HSE06 (partly with r2SCAN force constants) + T-matrix and Boltzmann transport run on wurtzite GaN [P63mc], Er on Ga's site, neutral, 1e20 defects/cm³, averaged over directions (remark: the same calculation in r2SCAN missed its lab check; from a small supercell, whose images affect the defect strongly) finished: lattice thermal conductivity at 300 K with defect scattering from the mass difference only = 125 W/(m K), phonon thermal conductivity at 300 K with defect-induced force-constant changes but no mass difference = 142 W/(m K)
r2SCAN + T-matrix and Boltzmann transport run on wurtzite ZnO [P63mc], Sb on Zn's site, charge +3, no free-carrier scattering, 1e20 defects/cm³ (remark: this method missed its lab check on dopants that give free carriers; the defect's scattering is probably a little low; the change in the bonds probably reaches beyond the atoms calculated) finished: lattice thermal conductivity perpendicular to the c axis at 300 K = 23.2 W/(m K), κph(300 K) along c = 22.4 W/(m K)